BiCo3O8 in C2/m, monoclinic by r2SCAN+U -> formation energy per atom -0.87 eV atom⁻¹